Within WC, Ba2In5AlGa2 (P-4m2) (remark: doubtful: it includes the strain energy of another functional's geometry) is found to have an energy of mixing from Ba2In5Al3 and Ba2In5Ga3 in the P-4m2 structure of -1.703 meV/atom.